Simulation summary

Formula, Case, Functional, Remark, "ΔE_seg (L9 → L3, sub-dimer-row site), <0 favourable [eV]"
"clean Si(001)-2×1, with its top layer of Sb", "neutral Ga atom on Si's site, 2.36 nm² cell", rev-vdW-DF2//r²SCAN+rVV10, r2SCAN+rVV10 missed its lab check; includes a rearrangement of the surface; its electronic state is in doubt, 0.11
clean Si(001) (2×1) with two atomic layers of Ge on top, "neutral Ga atom on Si's site, 2.36 nm² supercell", RPBE//r²SCAN+rVV10, r2SCAN+rVV10 missed its lab check; includes a rearrangement of the surface, -0.29